r²SCAN gives InB3P2Sb2 in P-4m2 a lattice constant a of 3.659 Å, a lattice constant c of 10.79 Å, a density of 5.205 g/cm³ and a mean distance to the nearest neighbour of 2.208 Å.
PET-MAD-S 1.6 (machine-learned potential) predicts that TiTaNbIr in F$\bar{4}$3m, no. 216 has a volume of 16.3 Å³/atom.
LDA (VWN) predicts that EuCo$_{2}$P$_{2}$ in I4/mmm, no. 139 has a net magnetic moment of 1.57 μB/atom.
CAM-B3LYP gives CdHg$_{2}$Zn$_{2}$Se$_{5}$ in I$\bar{4}$m2, no. 119 a calculated band gap of 3.22 eV.
GGA-PBEsol gives Ca$_{5}$B$_{3}$O$_{9}$F in Cm, no. 8 (P = 2 GPa) a static dielectric constant of 12.0.
TASK gives CsAcF4 in P4/mmm (+3% uniaxial strain along [001]) a calculated smallest direct gap of 9.060 eV.
r²SCAN predicts that Mn3CdN in Pm-3m (remark: not the ground state) has a density of 7.280 g/cm³, a mean distance to the nearest neighbour of 2.193 Å, a lattice constant a of 4.050 Å and a mean distance from the Cd site to its 12 nearest neighbours of 2.864 Å.
PET-OMat-S (machine-learned potential) predicts that Sr$_{2}$Zn$_{2}$In$_{2}$Cd$_{3}$Ga in C2, no. 5 (remark: doubtful: it relaxed to a cell whose proportions differ from the given one's by over 8%) has a formation energy of -0.28 eV/atom.